First-principles data

Compound  Case  Method  Remark  Result
XeF2 adsorbed on bare Mo(110)  coverage 0.89 per nm², reacted: split into Xe (on Mo) and 2 × F (on Mo), 2 Xe-F bonds opened  r2SCAN+rVV10  -  nonlocal dispersion term of the adsorption energy -0.33 eV
ClF3 on the TiN(111) surface passivated by 1 ML of oxygen in the next nitrogen lattice sites, a third of it O-H groups and the rest bare O  coverage 1.08 per nm², reacted: split into Cl (on Ti), 2 × F (on Ti) and HF (with H from the surface, unbound), 3 Cl-F bonds opened  r2SCAN+rVV10  an idealized termination  nonlocal dispersion term of the adsorption energy -0.11 eV
WF6 precursor or reactant on an unpassivated β-Si3N4(0001) surface  coverage 0.67 per nm², reacted: split into WF4 (on N and Si) and 2 × F (on Si), 2 W-F bonds opened  r2SCAN+rVV10  the surface is metastable, as it has a lower form  nonlocal dispersion term of the adsorption energy -0.43 eV
ZnEt2 adsorbed on Ir(111), with a quarter layer of O in fcc hollows (2×2)  coverage 0.98 per nm², reacted: split into ZnC2H5 (on Ir) and C2H5 (on Ir), 1 Zn-C bond opened  r2SCAN+rVV10  -  nonlocal dispersion term of the adsorption energy -0.70 eV
atomic H adsorbed on bare bixbyite In2O3(111)  coverage 0.56 per nm²  r2SCAN+rVV10  a self-trapped state could be lower; the gap nearly closes, so it's sensitive to the cell and method  nonlocal dispersion term of the adsorption energy -0.06 eV; zero-point energy change on adsorption 0.31 eV; highest harmonic wavenumber of the adsorbate 3685 cm-1
clean NiAl(110) with adsorbed O2  coverage 1.08 per nm², reacted: split into 2 × O (on Al and Ni), 1 O-O bond opened  r2SCAN+rVV10  -  nonlocal dispersion term of the adsorption energy -0.14 eV
HNMe2 adsorbed on fluorinated rutile SnO2(110), with 4.7 terminal F and 4.7 bridging F per nm²  coverage 0.78 per nm², intact  r2SCAN+rVV10  the gap nearly closes, so it's sensitive to the cell and method  nonlocal dispersion term of the adsorption energy -0.22 eV
SnCl4/Cu(111), clean surface  coverage 1.14 per nm², reacted: split into SnCl2 (on Cu) and 2 × Cl (on Cu), 2 Sn-Cl bonds opened  r2SCAN+rVV10  -  nonlocal dispersion term of the adsorption energy -0.82 eV